DFT results

| Formula | Space group | System | Method | Remark | Result | observed |
|---|---|---|---|---|---|---|
| wurtzite GaSb | P63mc | - | DFT (PBE) | - | lattice constant a 4.377 Å; lattice constant c 7.208 Å; density 5.317 g/cm³; mean distance to the nearest neighbour 2.686 Å; mean distance from Ga to its 4 nearest neighbours 2.688 Å | GaSb (F-43m): density 5.6137 g/cm³ (single crystal, 298 K) |
| Mn3IrN | R-3m | - | DFT (PBE) | not the ground state | net magnetic moment 1.79 μB/atom | - |
| Si7C | - | isolated sheet | DFT (PBEsol) | doubtful: the gap is so narrow that the bands may be crossed or inverted | calculated band gap 0.04 eV | - |
| fluorite-type CoSi2 | Fm-3m | (111) surface, 18.4 Å film | DFT (PBE) | doubtful: it includes the strain energy of another functional's geometry | surface energy 1.48 J/m2 | - |